LAK on r2SCAN geometries gives a Ga atom (bonded to 4 O; 3.88 Å from the defect) at an O vacancy (charge 0; the missing O was bonded to 1 In and 2 Zn; nearest metals In at 1.7 Å, Zn at 1.7 Å, Zn at 2.9 Å, Ga at 3.1 Å and Ga at 3.3 Å) in low-density a-InGaZnO4 (ρ = 5.24 g/cm³) (remark: such values missed their lab check; a learned potential made the glass) a ⁷¹Ga C_Q of 27.8 MHz.
r2SCAN predicts that an O atom (bonded to 2 In and 2 Ga; 3.28 Å from the defect) at interstitial H (charge -1; as H on metal; nearest metals Ga at 1.6 Å, Ga at 2.1 Å, Ga at 3.1 Å, In at 3.2 Å and In at 3.2 Å) in amorphous 3:1:1 indium-gallium-zinc oxide (remark: such values missed their lab check; a learned potential made the glass; usually not the lowest form at this charge) has a ¹⁷O C_Q of -2.21 MHz and an EFG tensor asymmetry of 0.83.
PBE0-D3(BJ) gives the gas-phase reaction Ti(NH2)3(NMe2) → Ti(NH2)3 + NMe2 a Ti-N internuclear distance to the outgoing ligand in the undissociated reactant of 1.875 Å, a total Wiberg-Mayer bond index to the leaving ligand of 1.04, a relaxed force constant of the breaking bond of 332 N/m, a Bader fragment charge of the leaving ligand before dissociation of -0.48 e and a vertical bond dissociation energy, electronic energy only of 349 kJ mol⁻¹.
HISS + transition-state theory with r2SCAN prefactors predicts that missing oxygen atom in amorphous In-Ga-Zn oxide with In, Ga and Zn in the atomic ratio 2:3:1 (remark: a learned potential made the glass; not checked against measurements) has a σ_Ea of the defect diffusion coefficient over samples, charge +2, 100 to 400 °C of 0.30 eV.
r2SCAN predicts that the (V_O + N_O) complex in alpha-quartz silica (charge -1, atom: N with 2 Si at 1.62 Å, part of the defect) has a N Bader charge q (ground state) of -2.22 e.
transition-state theory on r2SCAN+rVV10 gives the etch step (*NH)2(*O)Si(OH) + H2O(g) → (*NH)(*O)Si(OH)2 + *NH2 (H2O breaking the Si-N back bond) on a-Si2N2O (1.7 NH2 nm⁻², 3.4 OH nm⁻², 3.4 NH nm⁻²) (1.18 nm² slab cell, reaction at the Si with starting bonds of 1.62 and 1.66 Å to O and 1.70 and 1.73 Å to N, of which the 1.73 Å one is cleaved) (remark: this method missed its lab check on barriers; its edge-sharing tetrahedra may be unusually reactive; one patch of a glass that a learned potential made; one site of one small amorphous model; the surface is metastable, as it has a lower form) a log10(r/s⁻¹) for barrier crossing per vacant site from the gas at 1 Torr and 250 °C of -5.8, a log10(r/s⁻¹) for barrier crossing per vacant site from the gas at 1 Torr and 600 °C of -2.9, a common logarithm of the rate coefficient in s⁻¹ for crossing the barrier from the adsorbed state at 25 °C of -12.0, a common logarithm of the rate coefficient in s⁻¹ for crossing the barrier from the adsorbed state at 250 °C of -1.8 and a common logarithm of the rate coefficient in s⁻¹ for crossing the barrier from the adsorbed state at 600 °C of 3.6.
ωB97X-D3(BJ) gives the association complex formed by WOF4 and AlCl3 in the gas phase before they exchange ligands to yield WOClF3 and AlCl2F (2S+1 = 1) a d(Al–F) for the bond formed by the reaction of 3.66 Å and a Mayer bond order (MBO) of the Al–F bond created during the reaction of 0.00.
r2SCAN gives GaAs (F-43m) with S on 1.56% of the As sites (3.4×10²⁰ cm⁻³) (periodic array of neutral dopants, at the undoped r2SCAN lattice, no spin-orbit coupling) (remark: not checked against measurements) an E_V(doped) − E_V(undoped) with the host cores aligned of -0.036 eV, a VBM spectral weight of 98 %, a S character of the VBM of 0.5 %, a host-core-aligned shift of the conduction band minimum (CBM) with doping of -0.100 eV, a CBM spectral weight of 89 % and a fraction of the conduction band edge state on sulfur of 2.2 %.